First-principles data

Hf2TeSe6 (#162)
functional: HSE12
calculated band gap: 2.2 eV

SrScS2 (Imma), C2/m order
functional: MVS
calculated band gap: 0.0 eV